Computed values

We ran r2SCAN on a (001) slab of α-Ge (d_slab = 4.3 Å, hydrogen termination) and found that its surface energy relative to the bulk and H2 molecules is 0.615 J/m². When a (010) slab of orthorhombic Si3Sn (Fmm2) (d_slab = 19.3 Å, hydrogen termination) is calculated with r2SCAN, the surface energy relative to the bulk and H2 molecules is 0.320 J/m². When a (110) slab of zinc-blende GeSi (d_slab = 21.8 Å, hydrogen termination) is calculated with MACE-MPA-0 (machine-learned potential), the surface energy relative to the bulk and H2 molecules is 0.155 J/m². When a (10-10) slab of trigonal Ge3Sn (P-3m1) (d_slab = 14.4 Å, hydrogen termination) is calculated with r2SCAN (remark: doubtful: it includes the strain energy of another functional's geometry), the surface energy relative to the bulk and H2 molecules is 0.304 J/m². We ran PBE on the (11-20) surface of SnSi2Ge3 (P3m1) (6.1 Å film, hydrogen-capped) and found that its surface energy relative to the bulk and H2 molecules is 0.217 J/m². When the (100) surface of GeSi5 (I-4m2) (7.7 Å film, hydrogen-capped) is calculated with WC (remark: doubtful: it includes the strain energy of another functional's geometry), the surface energy relative to the bulk and H2 molecules is 0.198 J/m². When a (110) slab of cubic Si (Ia-3) (d_slab = 9.4 Å, hydrogen termination) is calculated with PBE, the surface energy relative to the bulk and H2 molecules is 0.106 J/m². When a (11-20) slab of trigonal GeSi3Sn2 (P3m1) (d_slab = 4.1 Å, hydrogen termination) is calculated with PBEsol, the surface energy relative to the bulk and H2 molecules is 0.246 J/m². When a (11-20) slab of trigonal GeSn3 (P3m1) (d_slab = 9.1 Å, hydrogen termination) is calculated with PET-OMat-S (machine-learned potential), the surface energy relative to the bulk and H2 molecules is 0.349 J/m². We ran r2SCAN on a (10-10) slab of hexagonal CSn (P63mc) (d_slab = 12.3 Å, hydrogen termination) (remark: doubtful: it includes the strain energy of another functional's geometry) and found that its surface energy relative to the bulk and H2 molecules is -0.122 J/m². We ran PBEsol on the (010) surface of SnSi2 (Imm2) (6.2 Å film, hydrogen-capped) (remark: doubtful: it includes the strain energy of another functional's geometry) and found that its surface energy relative to the bulk and H2 molecules is 0.320 J/m². When a (010) slab of orthorhombic Ge2Si3Sn (Imm2) (d_slab = 4.0 Å, hydrogen termination) is calculated with PBEsol, the surface energy relative to the bulk and H2 molecules is 0.243 J/m².